Simulation summary

[r²SCAN+rVV10] antipolar orthorhombic (Pbca) HfO2 with Be on 3.12% of the cation sites and compensating vacancies on 1.56% of the O sites, clamped to the polar phase's (001) plane at +2% biaxial strain, in its own lowest orientation, one quasi-random Hf31BeO63 cell: V/N_cation = 33.67 Å^3, half the trace of the in-plane stress tensor (tensile positive) = 8.8 GPa
[r²SCAN+rVV10] Al0.67Sc0.33N, layered hexagonal, buckling suppressed by constraint, cation-site dopants Zn (2.08%) and Hf (2.08%), no applied stress, one SQS realization with cell contents Al30Sc16HfZnN48: V/N_cation = 22.06 Å^3, ratio of the c to the a lattice parameter = 1.253
[r²SCAN+rVV10] Ca and Nb co-doped wurtzite GaN (16.7% and 8.33% of cation sites, respectively), zero stress, single Ga36Ca8Nb4N48 SQS, homogeneous polarization switching via the nonpolar h-BN-like phase: volume per cation site at the transition state = 24.04 Å^3, (c/a)_TS = 1.341, calculated energy gap (at the transition state) = 1.3 eV
[r²SCAN+rVV10] polar Pca2₁ HfO2 containing Gd on 12.5% of cation sites together with compensating O-site vacancies on 3.12% of O sites, (001) layer, +2% biaxial strain, one quasi-random Hf28Gd4O62 structure, lowest polarization-inversion path found with no constraint on the path, 32 formula units (remark: 4f levels left out): volume per cation site at the transition state = 35.05 Å^3, calculated energy gap (at the transition state) = 4.3 eV
[r²SCAN+rVV10] Ca and Zr co-doped wurtzite AlN (8.33% and 8.33% of cation sites, respectively), (0001) layer under equibiaxial strain of +3%, one Al40Ca4Zr4N48 special quasi-random cell, domain-wall-free polarity inversion through the h-BN-like layered structure: volume per cation site at the transition state = 20.81 Å^3, (c/a)_TS = 1.334, calculated energy gap (at the transition state) = 1.9 eV
[r²SCAN+rVV10] polar Pca2₁ HfO2 containing Er on 6.25% of cation sites together with compensating O-site vacancies on 1.56% of O sites, ε = -2% (biaxial), (001) film, Hf30Er2O63 SQS supercell, uniform P reversal, spacer and polar layers trading places (remark: 4f levels left out): volume per cation site at the transition state = 32.50 Å^3, calculated energy gap (at the transition state) = 4.2 eV
[r²SCAN+rVV10] Na and In co-doped wurtzite ZnO (16.7% and 16.7% of cation sites, respectively), no applied stress, one SQS realization with cell contents Zn32Na8In8O48: V/N_cation = 25.49 Å^3, ratio of the c to the a lattice parameter = 1.572, average internal parameter u = 0.3874
[r²SCAN+rVV10] polar orthorhombic HfO2 (No. 29) with 3.12% of the anions replaced by N and 1.56% of the O sites vacant to balance charge, (001) film at -2% biaxial strain, Hf32O61N2 cell, lowest unconstrained path found for polarization reversal in 32 formula units: volume per cation site at the transition state = 32.37 Å^3, calculated energy gap (at the transition state) = 3.5 eV